Computed values

Task: estimate the DFT-PBEsol result for Li6AsO5Cl (F-43m, cubic) (biaxially strained by +1.5% in the (001) plane).
Answer: density 2.568 g/cm³, mean distance to the nearest neighbour 1.935 Å, shortest distance from Li to its first shell of neighbours 1.946 Å, longest distance from Li to its first shell of neighbours 1.976 Å and strain normal to the (001) plane -1.371 %

Task: estimate the SevenNet-l3i5 (machine-learned potential) result for CrB (Cmcm, orthorhombic) (biaxially strained by -1.6% in the (001) plane).
Answer: energy relative to the unstrained cell 6.448 meV/atom and mean in-plane stress, positive in tension -7.825 GPa